Simulation summary

At the r²SCAN+rVV10 level, a surface Mo atom (bonded to O and 10 Mo, and to C of the adsorbate; 1.1 Å below the adsorbate-free surface's top heavy atom; one of 2 alike) beside reacted AlMe3 (split into C2H6Al (on O) and CH3 (on Mo)) on Mo(110) with half a monolayer of O adsorbed at three-fold hollows in a (2×1) pattern (θ = 0.89 nm⁻²) (remark: other products may be lower) shows an internuclear distance of the molybdenum-oxygen bond of 2.08 Å, a shortest Mo–Mo bond length of 2.61 Å, a Mo-Mo bond length (max) of 3.21 Å and a bond length between surface Mo and adsorbate C of 2.28 Å.

According to r²SCAN+rVV10, a Mo atom (in Cl2MoO; bonded to O and 2 Cl, and to 2 O of the surface) of the adsorbed product of the step O-MoOCl3* + H → O-MoOCl2* + HCl (earlier: MoOCl4 binds at O-H and loses Cl as HCl) on OH-terminated α-cristobalite SiO₂(101) bearing 4.9 single Si–OH groups per square nanometer (θ = 0.61 nm⁻²) (remark: the product may have lower forms) has an internuclear distance of the molybdenum-oxygen bond of 1.66 Å, a smallest bonded Mo–Cl distance of 2.29 Å, a longest Mo–Cl bond of 2.32 Å, a shortest Mo–O bond length to the surface of 1.91 Å, a maximum bond length r_max(Mo–O_surf) of 2.35 Å and a height h above the top non-H atom of the adsorbate-free slab of 1.3 Å.